Computed values

gaseous MnI(CO), name: carbonyliodomanganese; binary-encounter-Bethe (BEB) theory on Hartree-Fock orbitals with an ωB97M-V threshold (remark: not checked against measurements; Hartree-Fock's electronic state may differ from DFT's); maximum total electron-impact ionization cross section 10.9 Å²; position of the maximum in the electron ionisation cross-section 67 eV
gaseous AlMe2I, name: iododimethylaluminium; binary-encounter-Bethe (BEB) theory on Hartree-Fock orbitals with an ωB97M-V threshold (remark: not checked against measurements); maximum total electron-impact ionization cross section 14.2 Å²; position of the maximum in the electron ionisation cross-section 61 eV
gaseous Pd(OAc), name: (acetato)palladium; binary-encounter-Bethe (BEB) theory on Hartree-Fock orbitals with an ωB97M-V threshold (remark: not checked against measurements; its ionization threshold is unsure; Hartree-Fock's electronic state may differ from DFT's); maximum total electron-impact ionization cross section 12.6 Å²; position of the maximum in the electron ionisation cross-section 89 eV
gaseous GeMe2Et, name: ethyldimethylgermanium; binary-encounter-Bethe (BEB) theory on Hartree-Fock orbitals with an ωB97M-V threshold (remark: not checked against measurements); maximum total electron-impact ionization cross section 15.3 Å²; position of the maximum in the electron ionisation cross-section 68 eV
gaseous AlMe(nBu), name: butyl(methyl)aluminium; binary-encounter-Bethe (BEB) theory on Hartree-Fock orbitals with an ωB97M-V threshold (remark: not checked against measurements); maximum total electron-impact ionization cross section 17.3 Å²; position of the maximum in the electron ionisation cross-section 68 eV
gaseous Sb(iPr)Cl2, name: dichloro(isopropyl)antimony; binary-encounter-Bethe (BEB) theory on Hartree-Fock orbitals with an ωB97M-V threshold (remark: not checked against measurements); maximum total electron-impact ionization cross section 18.2 Å²; position of the maximum in the electron ionisation cross-section 70 eV
gaseous BFI2, name: fluorodiiodoborane; binary-encounter-Bethe (BEB) theory on Hartree-Fock orbitals with an ωB97M-V threshold (remark: not checked against measurements); maximum total electron-impact ionization cross section 12.2 Å²; position of the maximum in the electron ionisation cross-section 62 eV
gaseous Rh(CO)(NH3), name: ammine(carbonyl)rhodium; binary-encounter-Bethe (BEB) theory on Hartree-Fock orbitals with an ωB97M-V threshold (remark: not checked against measurements; Hartree-Fock's electronic state may differ from DFT's); maximum total electron-impact ionization cross section 11.9 Å²; position of the maximum in the electron ionisation cross-section 81 eV
gaseous Fe(PF3)2, name: bis(trifluorophosphine)iron; binary-encounter-Bethe (BEB) theory on Hartree-Fock orbitals with an ωB97M-V threshold (remark: not checked against measurements; Hartree-Fock's electronic state may differ from DFT's); maximum total electron-impact ionization cross section 13.4 Å²; position of the maximum in the electron ionisation cross-section 110 eV
gaseous MoCl2(PMe3)2, name: dichlorobis(trimethylphosphine)molybdenum; binary-encounter-Bethe (BEB) theory on Hartree-Fock orbitals with an ωB97M-V threshold (remark: not checked against measurements; Hartree-Fock's electronic state may differ from DFT's; a ground state's spin is unsure); maximum total electron-impact ionization cross section 36.5 Å²; position of the maximum in the electron ionisation cross-section 70 eV
gaseous AlH2(AsH3), name: (arsine)dihydridoaluminium; binary-encounter-Bethe (BEB) theory on Hartree-Fock orbitals with an ωB97M-V threshold (remark: not checked against measurements); maximum total electron-impact ionization cross section 9.89 Å²; position of the maximum in the electron ionisation cross-section 52 eV
gaseous P(NH2), name: amidophosphorus; binary-encounter-Bethe (BEB) theory on Hartree-Fock orbitals with an ωB97M-V threshold (remark: not checked against measurements; a ground state's spin is unsure); maximum total electron-impact ionization cross section 6.35 Å²; position of the maximum in the electron ionisation cross-section 64 eV